Computed values

At the r2SCAN+rVV10 level, Ba6PtP2 (C2/m) shows an electronic DOS g(E_F) of 0.31 per eV per atom and an unrenormalized Sommerfeld coefficient γ_0 of 6.48 mJ/(mol K²). At the r2SCAN meta-GGA level, BaSr₆Au₃ (No. 11) shows an electronic DOS g(E_F) of 0.60 per eV per atom and an unrenormalized Sommerfeld coefficient γ_0 of 14.1 mJ/(mol K²). According to r2SCAN meta-GGA, Sr₉In₄ (No. 87) has an electronic DOS g(E_F) of 0.77 per eV per atom and an unrenormalized Sommerfeld coefficient γ_0 of 23.8 mJ/(mol K²). According to r2SCAN meta-GGA, Sc₄RuAg (No. 123) has an electronic DOS g(E_F) of 0.65 per eV per atom and an unrenormalized Sommerfeld coefficient γ_0 of 9.24 mJ/(mol K²).